First-principles data

Calculations on ZrPtS4 in P2/c with PET-OMAD-S+D3(BJ) (machine-learned potential) yield a V/N of 18.7 A^3/atom.